Task: estimate the BEEF-vdW result for FeCoAl (I4mm, tetragonal).
Answer: density of states within about 0.2 eV of the Fermi energy 0.660 states/eV per atom, average Fermi velocity 3.480 10⁵ m/s, spin polarization near E_F -35.14 % and maximum atom-resolved spin moment 2.300 μB

Q: What does DFT (LDA) give for ZrPdAuIn (F-43m) (+2% biaxial strain in the (111) plane, other dimensions held)?
A: The density of states within about 0.2 eV of the Fermi energy is 0.472 states/eV per atom and the average Fermi velocity is 5.634 10⁵ m/s.

Task: estimate the DFT (r2SCAN) result for HfPt2Ni (I4/mmm, tetragonal).
Answer: density of states within about 0.2 eV of the Fermi energy 0.516 states/eV per atom, average Fermi velocity 3.745 10⁵ m/s, VRH shear modulus G 94.73 GPa, E_Hill 249.8 GPa, elastic stiffness c11 302.8 GPa and elastic stiffness c12 189.2 GPa

Q: What does OFR2 give for Cu2Hf3Si4 (C2/m, monoclinic)?
A: The density of states within about 0.2 eV of the Fermi energy is 0.234 states/eV per atom.

Task: estimate the DFT (r2SCAN) result for GeSe (P63/mmc, hexagonal) ((10-10) biaxial strain, ε = +1.2%).
Answer: density of states within about 0.2 eV of the Fermi energy 0.153 states/eV per atom, average Fermi velocity 4.246 10⁵ m/s, strain energy 2.227 meV atom⁻¹ and average in-plane normal stress (+ tensile, − compressive) 1.232 GPa

Q: What does vdW-DF-cx give for Y2Ag5Si2 (P4/mmm, tetragonal) (in the unit cell of Y2Pd5Si2)?
A: The density of states within about 0.2 eV of the Fermi energy is 0.502 states/eV per atom.

Q: What does hybrid DFT (HSE06) give for Ba2CoAgN (P4/mmm, tetragonal)?
A: The density of states within about 0.2 eV of the Fermi energy is 0.418 states/eV per atom, the VRH shear modulus G is 29.77 GPa, the E_Hill is 76.44 GPa, the elastic stiffness c11 is 99.94 GPa, the elastic stiffness c12 is 23.30 GPa and the elastic stiffness c13 is 21.38 GPa.

Q: What does SCAN give for V2N (P42/mnm, tetragonal)?
A: The density of states within about 0.2 eV of the Fermi energy is 0.849 states/eV per atom.